Computed values

When kesterite Cu2ZnGeTe4 ((001)-plane biaxial strain: -1.6%) is calculated with r²SCAN (remark: doubtful: the gap is so narrow that the bands may be crossed or inverted), the computed band gap is 0.0 eV. When Zn2SnGeO6 (space group R3, No. 146) ((0001)-plane biaxial strain: -1.5%) is calculated with HSE06@PBE, the computed band gap is 3.0 eV. When Cd3ZnTe4 (space group Cm, No. 8) ((001)-plane biaxial strain: +3%) is calculated with GLLB-SC, the electron effective mass is 0.08 m_e. We ran r²SCAN+rVV10 on NbWS4 (space group Cm, No. 8) ((100)-plane biaxial strain: +1.2%) and found that its density of states within about 0.2 eV of the Fermi level is 0.397 states/eV per atom.